First-principles data

CH2C(CH2)CH2O* decomposition to tmm* and O* over Ru(0001), tmm: trimethylenemethane by optB88-vdW//rev-vdW-DF2 (remark: the same calculation in rev-vdW-DF2 missed its lab check) -> reaction barrier measured from the adsorbed reactant 0.65 eV
H–N bond scission of NH* to H* + N* over Ir(211) by RPBE//rev-vdW-DF2 -> reaction barrier measured from the adsorbed reactant 1.27 eV
MoI* → Mo* + I* on Mo(110) by RPBE//rev-vdW-DF2 -> reaction barrier measured from the adsorbed reactant 0.11 eV
CHCOH* dissociation to CCOH* + H* at the (211) surface of rhodium by rev-vdW-DF2 (remark: this method missed its lab check) -> reaction barrier measured from the adsorbed reactant 0.36 eV, apparent activation barrier, referenced to the gas-phase reactant -3.45 eV